First-principles data

FeCo2Pt5 (space group Cmmm) | HSE06 | total magnetic moment per atom 1.22 μB per atom